atomic F adsorbed on Si-terminated CoSi2(111)
functional: RPBE//rev-vdW-DF2
remark: the same calculation in rev-vdW-DF2 missed its lab check
energy of adsorption (negative = exothermic): -4.53 eV
formation energy relative to HF(g) and H2(g): -0.85 eV

aqueous conversion of [Sn(HPO4)(OH)2]²⁻ (trigonal pyramidal, singlet, ligand bound by 1 phosphoryl O, protonated at phosphoryl O) to [Sn(PO4)(OH)]²⁻ (trigonal pyramidal, singlet, ligand bound by 2 phosphoryl O), balanced by liquid water; ligand, in any protonation state: phosphate
functional: LC-ωPBE-D3(BJ)/SMD//B3LYP-D4 with no outer waters
remark: not checked against measurements
standard free energy change ΔG° at 25 °C: 4.3 kJ mol⁻¹

SiC (F-43m, No. 216), sheared along [-1-12] on (111), cell otherwise free to relax
functional: DFT-r2SCAN
strain normal to the shear plane at 33.2% shear strain: 5.0 %
strain normal to the shear plane at 35% shear strain: 6.1 %

gaseous Ba(iPr-amd)2, iPr-amd: N,N'-diisopropylacetamidinato
functional: PBE0-D3(BJ)
molecular dipole: 2.13 D
ε_HOMO: -5.10 eV
calculated E_gap (HOMO-LUMO): 4.42 eV
vibrational zero-point energy: 1276.1 kJ mol⁻¹
standard molar entropy S°_m(298 K): 751 J/(mol K)
harmonic frequency of the strongest IR band: 1565 cm^-1

reactant-side complex (gas-phase ligand exchange, Al(CH3)2Cl + SiH3N(CH3)2 → Al(N(CH3)2)(CH3)2 + SiH3Cl), multiplicity = 1
functional: PBE0-D3(BJ)//ωB97X-D3(BJ)
remark: not checked against measurements
enthalpy change from the free reactants at 298 K: -109.0 kJ mol⁻¹

sulfur-doped InP (F-43m) with a dopant concentration of 3.1×10²⁰ atoms/cm³ (1.56% of the phosphorus replaced), periodic doping, neutral charge state, lattice vectors held at pristine r2SCAN+rVV10 values, SOC off
functional: TASK on r2SCAN geometries
remark: the same calculation in HSE06 missed its lab check
shift of the absorption onset to higher energy on filling the rigid bands of the undoped host with as many electrons: 0.712 eV
optical mass m_opt of the unperturbed host bands filled to the same electron concentration: 0.267 m_e
unscreened plasma energy of the undoped host in the rigid-band approximation at the same electron concentration: 1.26 eV

N on O's site in amorphous In-Ga-Zn oxide (In:Ga:Zn = 2:1:2), at an O site originally bonded to Zn at 1.93 Å, Zn at 1.93 Å, In at 2.16 Å, In at 2.22 Å
functional: HSE06 (relaxed in HSE06)
remark: a learned potential made the glass; not checked against measurements, and a related check on crystals missed; the RPA puts such levels lower in energy; one site in one model
transition level ε(+1/−1) measured down from the CBM: 0.97 eV

HfO2 in the monoclinic P21/c structure with 3.12% O-site vacancies, uncompensated, epitaxially constrained to the polar phase's +2% biaxially strained (111) plane, in its own most stable orientation, Hf32O62 cell
functional: r2SCAN+rVV10
V per cation: 33.01 Å^3
average in-plane stress (positive = tensile, negative = compressive): -2.6 GPa

gas-phase reaction TaCl4(OiPr) → TaCl4(OH) + propene
functional: ωB97M-V//PBE0-D3(BJ)
remark: not checked against measurements
single-step barrier height in enthalpy at 298 K: 150.7 kJ mol⁻¹
Δ‡G (one step, 298 K, 1 bar): 148 kJ mol⁻¹
Δ‡G (one step, 500 K, 1 bar): 145 kJ mol⁻¹
Δ‡G (one step, 700 K, 1 bar): 142 kJ mol⁻¹

Pca2₁ Hf0.5Zr0.5O2 with 6.25% Ge on the cation sites, 0% biaxially strained (111) film, disorder represented by a single Hf15Zr15Ge2O64 SQS, concerted polarization flip, polar and spacer layers exchanging roles
functional: DFT-PBEsol
remark: the same calculation in r2SCAN+rVV10 missed its lab check; another path to the same state is lower; real films switch at far lower fields
ideal coercive field from the steepest point of the switching energy profile, forward: 9.7 MV/cm
intrinsic coercive field from max. dE/dP along the path, backward switching: 10.1 MV/cm

reaction HBr* → Br* + H* on Si-terminated C54-TiSi2(111) precovered with 8.8 Br per nm², lateral cell area: 1.36 nm²
functional: optB88-vdW//rev-vdW-DF2
remark: the same calculation in rev-vdW-DF2 missed its lab check on clean surfaces' barriers; the layer has a lower arrangement that the search missed; the surface itself rearranges; the layer rearranges into a higher form than its reference, and a lower one may exist; the search may have missed a lower arrangement of the layer; may include a further rebuilding of the surface; the layer is metastable; the clean surface's value is doubtful
TS energy shift, covered minus clean surface, gas-referenced: 0.94 eV

Si substituting for Ti at the coincidence interface of C54 TiSi2(001) with Ru(0001), one antisite atom per 0.79 nm², matched at 1:3 surface cells, rotated by 29.9°, Ru strained by 2% and 1.4%, with a the shortest axis and c the longest
functional: RPBE
remark: the same calculation in r2SCAN missed its lab check; an idealized interface, with no sites tried inside the Ru; the conductor would break within itself first
Rice–Wang ΔW_sep per antisite atom, antisite on the Ru fracture surface, negative means embrittling: -1.49 eV

GaCl/Cu(111), clean surface, not dissociated, surface concentration 1.14E14 cm-2
functional: rev-vdW-DF2
d_min(Ga_ads-Cu_surf): 2.43 angstrom

Al guest atoms at the symmetric (10-12)[1-210] tilt boundary of hcp Ru, areal solute density 1.46 atoms/nm²
functional: RPBE
remark: the same calculation in r2SCAN missed its lab check
segregation energy at the most stable site, relative to the most stable site in bulk Ru (negative = bound): -0.54 eV

reaction of MoO2F2 with HI to form MoO2FI and HF in the gas phase
functional: ωB97M-V//ωB97X-D3(BJ)
remark: this method missed its lab check on transition metals' reaction enthalpies
ΔH_rxn at 298 K: 7.2 kJ mol⁻¹
Gibbs free energy of reaction at 100 °C and 1 bar: 6.0 kJ mol⁻¹
Gibbs free energy of reaction at 200 °C and 1 bar: 5.7 kJ mol⁻¹
Gibbs free energy of reaction at 300 °C and 1 bar: 5.3 kJ mol⁻¹
Gibbs free energy of reaction at 400 °C and 1 bar: 5.0 kJ mol⁻¹

Co (P63/mmc, No. 194), (0001) cleavage with Cu replacing Co atoms at the fracture plane, Γ_Cu = 4.78 nm⁻² (1 per 4 primitive 2D cells), cell charge q = 0, cleaved between atomic planes spaced by 1.98 Å
functional: DFT-PBEsol
remark: this method missed its lab check
relaxed ΔW_sep per Cu atom (bulk-to-surface E_seg, negative if embrittling): -0.42 eV
relaxed (W_sep − W_sep,pure)/W_sep,pure: -6.3 %